Compound & Symmetry & System & Theory & Remark & Result \\
\hline
a-InGaO (In:Ga = 1:1) & - & O atom (bonded to 4 In; 2.77 Å from the defect) at an O vacancy holding two H (charge +2; as one H on metal and a hydroxyl; the missing O was bonded to 1 In and 2 Ga; nearest metals Ga at 1.6 Å, In at 2.1 Å, Ga at 2.7 Å, Ga at 3.0 Å and In at 3.2 Å) & DFT (r2SCAN) & not checked against measurements; a learned potential made the glass; without the cell's charged background, about 0.2 eV higher per unit of positive charge; with the core hole its sign may differ & initial-state contribution to the O 1s binding energy shift from the average over O atoms in the defect-free film -0.21 eV; initial-state O 1s core-level binding energy shift relative to the same atom in the defect-free structure 0.01 eV \\
neodymium-doped HfO$_{2}$, antipolar orthorhombic phase (Pbca), 18.8% of cation sites doped, 4.69% of oxygen sites vacant as compensation & - & σ = 0, single SQS configuration, Hf$_{26}$Nd$_{6}$O$_{61}$ & DFT (LDA) & not checked against measurements; the antipolar phase is strongly distorted & minimum pseudocubic lattice parameter 5.075 Å; intermediate-length cell edge in the pseudocubic setting 5.111 Å; length of the longest pseudocubic cell edge 5.193 Å \\
rock-salt magnesium oxide & - & Se replacing O, defect charge q = 0, n$_{def}$ = 1 × 10^20 cm^-3, T = 300 K, RTA solution & r²SCAN + T-matrix and Boltzmann transport & this method missed its lab check & frequency below which phonons contribute 50% of κ$_{L}$ 5.6 THz; MFP at the 50% point of the phonon thermal conductivity accumulation function 31 nm \\
beta-gallium(III) oxide & C2/m & complex formed by N replacing O and Li replacing Ga, charge 0, at a 6-fold site of Ga and a 3-fold site of O, C1 symmetry, local vibrational mode: the only one, mainly a stretch of O-N & RPBE at r²SCAN's lattice & its lab check passed, but had no case like this & ν$_{harm}$ 1043 cm^-1 \\
gaseous [Cu(OAc)]2 & - & - & PBE0-D3(BJ) & - & interatomic distance between the central copper atom and the oxygen atom of the ligand 1.856 Å; IAO atomic charge at the Cu centre 0.61 e; q$_{Bader}$(Cu), central atom 0.65 e; M···M distance (M = central atom) 2.486 Å \\
amorphous InGaZnO$_{4}$ quenched at 3 K/ps & - & In atom (neighbours O at 2.10, 2.10, 2.21 and 2.21 Å; H at 1.85 Å; nearest metal Ga at 3.18 Å; 1.85 Å from the defect) at an O vacancy holding one H (charge +1; as H on metal; the missing O was bonded to 3 Ga; nearest metals Ga at 1.6 Å, Ga at 2.1 Å, Ga at 2.7 Å, Ga at 2.8 Å and In at 3.3 Å) & DFT (r2SCAN) & not checked against measurements; a learned potential made the glass; includes a lasting rearrangement of the glass; without the cell's charged background, about 0.2 eV higher per unit of positive charge; with the core hole its sign may differ & initial-state contribution to the In 1s binding energy shift from the average over In atoms in the defect-free film 0.06 eV; initial-state In 1s core-level binding energy shift relative to the same atom in the defect-free structure -0.60 eV \\
amorphous In-Ga oxide (In:Ga = 1:2) & - & O atom (bonded to 3 Ga; 3.01 Å from the defect) at interstitial H (charge +1; as a hydroxyl; nearest metals Ga at 2.5 Å, Ga at 2.5 Å, Ga at 2.7 Å, Ga at 3.3 Å and Ga at 3.5 Å) & DFT (r2SCAN) & not checked against measurements; a learned potential made the glass; without the cell's charged background, about 0.2 eV higher per unit of positive charge; with the core hole its sign may differ & initial-state contribution to the O 1s binding energy shift from the average over O atoms in the defect-free film 0.12 eV; initial-state O 1s core-level binding energy shift relative to the same atom in the defect-free structure 0.08 eV \\
free-standing (001) slab of tetragonal (P42/nmc) ZrO$_{2}$ with 4 cation layers & - & 3.6 × 3.6 × 5.2 Å cell setting, bare surfaces, lateral lattice parameters relaxed, areas from the unrelaxed slab & r²SCAN+rVV10 & not checked against measurements; the film left that phase as it relaxed, and what it became depends on the search & surface excess energy per unit area relative to the parent crystal, averaged over both sides 1.196 J/m2; ΔE vs. bulk monoclinic (P21/c) 543.1 meV per cation; vacuum-level difference ΔE$_{vac}$ between the two sides (absolute value) 0.00 eV \\